Calculated properties

Calculations on a neutral missing As atom (v_As) in skutterudite CoAs3 (32-atom cell) with r2SCAN yield a net spin moment of the cell of 1.018 μB and a largest spin moment on one atom of 0.615 μB. With PBE, we obtain for a C atom occupying a N lattice site (C_N) (next to 3 Ti) in hexagonal Ti3Sn3N8 [P-6, #174] (4.17% C) a net spin moment of the cell of 1 μB and a largest spin moment on one atom of 0.341 μB. Calculations on a Sb atom occupying a Be lattice site (Sb_Be) in hexagonal BeF2 [P6_222, #180] (1 in 9) with PBE yield a net spin moment of the cell of 1 μB and a largest spin moment on one atom of 0.386 μB. With r2SCAN, we obtain for a neutral Ge vacancy in GeSi2O6 [C2] (36-atom cell) a net spin moment of the cell of 4 μB and a largest spin moment on one atom of 0.689 μB. With r2SCAN, we obtain for a neutral missing Al atom (v_Al) in MnAl2O4 spinel (28-atom cell) (remark: doubtful) a net spin moment of the cell of 0.000 μB and a largest spin moment on one atom of 3.458 μB. Calculations on neutral antisite Ta on the Cr sublattice (Ta_Cr) in orthorhombic CrTaO4 [Cmmm, #65] (under -3% of biaxial strain in the (001) plane ({001} on the underlying tetragonal axes), 24-atom cell) with PBE (remark: doubtful: the moment doesn't fit the electron count, so bands are partly filled on this k-mesh) yield a net spin moment of the cell of 10.37 μB and a largest spin moment on one atom of 2.901 μB. Calculations on the neutral Se self-interstitial (Se_i) in trigonal ZrTiS2Se2 [P3m1, #156] (under -3% of biaxial strain in the (0001) plane, 24-atom cell) with PBE+D3(BJ) (remark: doubtful: the moment doesn't fit the electron count, so bands are partly filled on this k-mesh) yield a net spin moment of the cell of 0.796 μB and a largest spin moment on one atom of 0.130 μB. Calculations on a neutral O vacancy (site 1 of 9) in Ba2SrTi3O9 [Pm] (30-atom cell) with r2SCAN (remark: doubtful: the moment doesn't fit the electron count, so bands are partly filled on this k-mesh) yield a net spin moment of the cell of 1.628 μB and a largest spin moment on one atom of 0.200 μB. With PBEsol, we obtain for B substituting for Ge in ScGaGeSiO7 [P1] (1 in 4) a net spin moment of the cell of 1 μB and a largest spin moment on one atom of 0.333 μB. Calculations on an As atom occupying a S lattice site (As_S) (next to 3 Cd and 1 Hg) in trigonal Cd2HgZnS4 [P3m1, #156] (6.25% As) with PBEsol (remark: doubtful: the moment doesn't fit the electron count, so bands are partly filled on this k-mesh) yield a net spin moment of the cell of 0.558 μB and a largest spin moment on one atom of 0.127 μB. Calculations on an I atom occupying a Se lattice site (I_Se) (site 2 of 3) in a sheet of W2Mo2S5Se3 (16.7% I) with r2SCAN yield a net spin moment of the cell of 1 μB and a largest spin moment on one atom of 0.720 μB. Calculations on a Bi atom occupying a Se lattice site (Bi_Se) (next to 3 W) in hexagonal WMoSe4 [P-6m2, #187] (1 in 16) with PBEsol (remark: doubtful) yield a net spin moment of the cell of 0.000 μB and a largest spin moment on one atom of 0.000 μB. With rev-vdW-DF2, we obtain for a Sb atom occupying a Te lattice site (Sb_Te) (next to 3 Sc) in trigonal Sc2Ge2Te5 [P-3m1, #164] (1 in 20) (remark: doubtful) a net spin moment of the cell of 0.338 μB and a largest spin moment on one atom of 0.060 μB. With MS2, we obtain for an In atom occupying a Si lattice site (In_Si) (site 3 of 3) in trigonal HfSiC2 [P3m1, #156] (1 in 9) (remark: doubtful) a net spin moment of the cell of 0.906 μB. With r2SCAN+rVV10, we obtain for a Sb atom occupying a Mo lattice site (Sb_Mo) in 2H-MoSe2 [P6_3/mmc, #194] (1 in 8) a net spin moment of the cell of 1 μB and a largest spin moment on one atom of 0.312 μB. With optB88-vdW, we obtain for N substituting for O (site 4 of 5) in La2Si2O7 [P21/m] (1 in 28) a net spin moment of the cell of 1 μB and a largest spin moment on one atom of 0.860 μB. Calculations on a neutral missing Li atom (v_Li) in trigonal LiInTe2 [P3m1, #156] (36-atom cell) with HSE06 yield a net spin moment of the cell of 1.001 μB and a largest spin moment on one atom of 0.156 μB. With PBE, we obtain for neutral H in an interstitial position (H_i) in tetragonal YOCl [P4/nmm, #129] (24-atom cell) (remark: doubtful) a net spin moment of the cell of 0.000 μB and a largest spin moment on one atom of 0.000 μB. With PBE, we obtain for a N atom occupying an O lattice site (N_O) (site 4 of 5) in rhombohedral Mg2Zn3O5 [R3m, #160] (6.67% N) a net spin moment of the cell of 0.997 μB and a largest spin moment on one atom of 0.465 μB. With PBE, we obtain for a N atom occupying an O lattice site (N_O) (3-fold site) in orthorhombic ZrO2 [Pca2_1, #29] (12.5% N) a net spin moment of the cell of 1 μB and a largest spin moment on one atom of 0.270 μB. Calculations on a Sb atom occupying a Si lattice site (Sb_Si) in cubic TiSiO4 [F-43m, #216] (1 in 4) with r2SCAN yield a net spin moment of the cell of 1 μB and a largest spin moment on one atom of 0.218 μB. With r2SCAN, we obtain for a Bi atom occupying a Hg lattice site (Bi_Hg) in tetragonal MnHg2S3 [I-4m2, #119] (1 in 8) (remark: doubtful) a net spin moment of the cell of 0.033 μB and a largest spin moment on one atom of 3.995 μB. Calculations on Pb substituting for K in KI [Fm-3m] (1 in 16) with PBEsol yield a net spin moment of the cell of 0.998 μB and a largest spin moment on one atom of 0.291 μB. Calculations on Sb substituting for Hg in HgCr2S4 [I41/amd] (1 in 4) with PBE yield a net spin moment of the cell of 23.26 μB and a largest spin moment on one atom of 2.827 μB.